| Compound | Symmetry | Method | G [GPa] | Young's modulus (Y) [GPa] | Negative ratio of transverse to axial strain | Volumetric mass density [g/cm^3] | B [GPa] | Universal anisotropic index |
|---|---|---|---|---|---|---|---|---|
| La2B3Br | P-6m2, No. 187 | r2SCAN meta-GGA | 49.4 | 121 | 0.23 | 5.67 | 72.4 | 0.43 |
| Y2MgHfO6 | P21/c, No. 14 | r2SCAN meta-GGA | 83.2 | 213 | 0.28 | 6.54 | 157 | 0.39 |
| Hf3Ni4Sb2As2 | I-42m, No. 121 | r2SCAN meta-GGA | 69.3 | 176 | 0.27 | 9.51 | 126 | 0.01 |
| Ca3AuAl3Ge2 | P-62m, No. 189 | r2SCAN meta-GGA | 57.3 | 135 | 0.18 | 4.86 | 69.2 | 0.12 |
| Ba2CoRuO6 | C2/m, No. 12 | r2SCAN+U | 55.8 | 145 | 0.30 | 6.60 | 122 | 0.66 |
| La3ScSb5 | P63/mcm, No. 193 | r2SCAN+rVV10 | 36.5 | 91.9 | 0.26 | 6.94 | 63.5 | 0.07 |
| TiCoPtZn | F-43m, No. 216 | r2SCAN meta-GGA | 73.6 | 195 | 0.32 | 11.1 | 184 | 1.5 |
| YZrPd4Al2 | P-6m2, No. 187 | r2SCAN meta-GGA | 43.3 | 117 | 0.35 | 7.65 | 131 | 0.07 |
| LaSc3 | P-6m2, No. 187 | r2SCAN meta-GGA | 21.0 | 54.4 | 0.29 | 4.09 | 44.2 | 0.11 |
| CaZrIr2Al | I-4m2, No. 119 | r2SCAN meta-GGA | 34.2 | 94.1 | 0.38 | 8.92 | 125 | 0.94 |
| Fe3Ge2O8 | P21/c, No. 14 | r2SCAN+U | 68.7 | 177 | 0.29 | 5.03 | 141 | 0.13 |
| Pd2InSe3 | P-3m1, No. 164 | r2SCAN meta-GGA | 23.0 | 60.7 | 0.32 | 7.38 | 55.5 | 1.8 |